Calculated properties

Cl-terminated Si(100)-(2×1) (one Cl per dimer atom), O atom (in C2H4O; bonded to C, and to Si of the surface) of reacted MeCHO (inserted into a surface Si-Si bond), coverage 0.85 × 10¹⁴ cm⁻² / PBEsol ΔSCF on r²SCAN+rVV10 geometries (remark: other products may be lower) / O 1s core-level binding energy (CLBE, from the surface's pre-adsorption vacuum level, aligned to one measured peak) 537.22 eV
Pmmn Cu3Al(100) with 7.6 O atoms per nm², deposited at random and annealed, mean of 2 samples, 92 Å² surface cell, with the a axis shorter than b / LAK + Boltzmann transport (remark: the same calculation in r2SCAN missed its lab check on pure metals) / non-specularity 1 − p of electron scattering (0 if specular) 0.697 / (ρ_film − ρ0)·t/2 for a thick film with two identical surfaces, averaged over current directions 12.31 μΩ cm nm / thickness-normalised excess resistivity Δρ·d for one surface of a thick film, current in the [001] direction 12.21 μΩ cm nm / thickness-normalised excess resistivity Δρ·d for one surface of a thick film, current in the [010] direction 12.42 μΩ cm nm
AlH(CH₃)Cl on Al-terminated RuAl(100) / rev-vdW-DF2 / intramolecular Al–Cl bond length of the adsorbed species 2.31 angstrom / intramolecular Al–H bond length of the adsorbed species 1.76 angstrom
surface obtained from the bare (111) face of bixbyite-structured In₂O₃ by exchanging 10.1 O per nm² for 2 F apiece, lateral cell area of 1.78 nm² / r²SCAN+rVV10 (remark: a rebuilt layer, which a real surface needn't reach) / broken back-bond count per simulation cell 1